At the LDA level, CdIn2PbO6 [R3] (remark: doubtful: the gap is so narrow that the bands may be inverted) shows a hole conductivity effective mass (directional harmonic mean) of 1.913 m_0.
At the r2SCAN+rVV10 level, litharge (PbO) (-1.5% uniaxial strain along [001]) (remark: doubtful: the pseudopotential, basis or grid may have caused an error) shows an E_strained − E_unstrained of 0.483 meV per atom and a stress along the uniaxial loading direction (positive for tension) of -0.289 GPa.